DFT results

Sc4RhAu2Ga in R-3m; PBEsol; volume: 18.1 Å³/atom